DFT results

Formula; Symmetry; System; Functional; Remark; Result
hexagonal La₂O₃; -; F incorporated on the O sublattice neighboring Y incorporated on the La sublattice (FO–YLa), charge +1, on the O site with 6 La at 2.73 Å, atom: O with 1 Y at 2.20 Å and 3 La at 2.37 to 2.45 Å, 2.2 Å from the defect; r2SCAN; -; "O Bader charge q (ground state) -1.38 e; defect-induced change in the Bader charge on oxygen -0.02 e"
a-SiO₂ with OH coverage of 4.1 nm⁻²; -; "surface O atom (bonded to Si, and to Sb of the adsorbate; 0.4 Å below the adsorbate-free surface's top heavy atom; one of 2 alike) beside the adsorbed product of the step O-H* + O-SbCl2* → (O)2SbCl* + HCl (earlier: SbCl3 binds at O-H and loses Cl as HCl), surface coverage 0.69 nm⁻²"; r²SCAN on r²SCAN+rVV10 geometries; "one small patch, and a learned potential made the glass; the surface is metastable, as it has a lower form; the product may have lower forms; less sure, as electrons probably drifted into a level that the hole pulls down"; Bader charge on core-ionised O, counting the hole's positive charge -0.84 e
a-HfO₂ with OH coverage of 6.7 nm⁻²; -; "surface O atom (bonded to H and Hf, and to Ta of the adsorbate; donating an H bond to O; 1.7 Å below the adsorbate-free surface's top heavy atom) beside the adsorbed product of the step O-H* + TaCl5 → O-TaCl4* + HCl, surface coverage 0.84 nm⁻²"; r²SCAN on r²SCAN+rVV10 geometries; "one small patch, and a learned potential made the glass; the product may have lower forms"; "ground-state q_Bader(O) -1.33 e; Bader charge on core-ionised O, counting the hole's positive charge -0.89 e"
fluorinated ZnO(10-10) (wurtzite) with F at 11.9 per nm²; -; "surface O atom (bonded to Mo of the adsorbate; 1.0 Å above the adsorbate-free surface's top heavy atom) beside reacted MoF6 (split into F5MoO (with O from the slab, on Zn) and F (on Zn)), surface coverage 0.75 nm⁻²"; r²SCAN on r²SCAN+rVV10 geometries; "the surface is metastable, as it has a lower form; other products may be lower"; ground-state q_Bader(O) -0.68 e
alpha-Al₂O₃; -; Y incorporated on the Al sublattice neighboring H at an interstitial site (Y_Al–Hᵢ), net charge +1 e; r2SCAN; -; "q_Bader(O) for one atom 1.0 Å from the defect center -1.55 e; q_Bader(O) for one atom 1.9 Å from the defect center -1.62 e; average Bader charge of 2 Al atoms 2.1 Å from the defect center 2.50 e; q_Bader(O) for one atom 2.3 Å from the defect center -1.60 e; q_Bader(O) for one atom 2.4 Å from the defect center -1.63 e; q_Bader(O) for one atom 2.6 Å from the defect center -1.67 e"
monoclinic ZrO2; P21/c; Ga on Zr's site next to a vacancy of O, charge -3, on the O site with 3 Zr at 2.05 to 2.16 Å, atom: O with 1 Ga at 1.89 Å and 2 Zr at 2.07 to 2.16 Å, 1.9 Å from the defect; r2SCAN; -; "O Bader charge q (ground state) -1.30 e; defect-induced change in the Bader charge on oxygen 0.00 e"
tetragonal GeO₂; -; Os incorporated on the Ge sublattice (OsGe), charge +2, atom: O with 2 Ge at 1.90 to 1.97 Å and 1 Os at 1.92 Å, 1.9 Å from the defect; r2SCAN; -; "O Bader charge q (ground state) -1.08 e; defect-induced change in the Bader charge on oxygen 0.21 e"